| Crystal | Space group | Functional | Remark | B0 [GPa] |
|---|---|---|---|---|
| Ga2RbCsS4 | C2 | PET-OMAD-S (machine-learned potential) | - | 15 |
| Ni2SrSb2 | P-3m1 | PET-OMat-S (machine-learned potential) | - | 62 |
| ZnCdMg4O6 | P-3m1 | DFT (PBEsol) | - | 160 |
| CsNa2I3 | P-3m1 | DFT-LDA | - | 20 |
| Sn5CoLa | P4/mmm | r2SCAN meta-GGA | - | 71 |
| AgSbSe3 | Cmcm | DFT (PBEsol) | - | 58 |
| AgCuY2C | P4/mmm | DFT (PBEsol) | - | 102 |
| SnZnS3 | R-3 | DFT (PBEsol) | - | 35 |
| Pt2ZrHfS8 | C2/m | HSE06+D3(BJ) | - | 55 |
| Sr2CN2F2 | P-3m1 | HISS | - | 68 |
| Y6Al2C | Fm-3m | r2SCAN meta-GGA | - | 61 |
| Cd2SnSiBi4 | I-4 | DFT-LDA | - | 43 |
| NiMn3Fe2 | C2/m | PET-OMat-S (machine-learned potential) | not the ground state | 121 |
| AgIn2SbTe2 | I-4m2 | rVV10 | - | 38 |
| LiSiNO | R3m | DFT (PBEsol) | - | 124 |
| Os2SrO6 | P-31m | DFT (PBEsol) | - | 100 |
| In2AlP3 | Cm | DFT (PBEsol) | - | 60 |
| Al3PdFe2 | P-3m1 | DFT (PBEsol) | - | 187 |
| AgLa2F8 | C2/m | DFT (PBEsol) | - | 37 |
| BaRbSb | P63/mmc | MACE-MPA-0 (machine-learned potential) | - | 25 |
| Al2Cu2Pd2TiHf | P-4m2 | PET-MAD-S 1.6 (machine-learned potential) | - | 146 |
| Ga4PAs2Sb | Amm2 | PET-OMAD-S (machine-learned potential) | - | 61 |
| Al3TiN4 | Pm-3m | r2SCAN meta-GGA | - | 276 |
| Ga3AlZn4Ca2 | C222 | r2SCAN meta-GGA | - | 65 |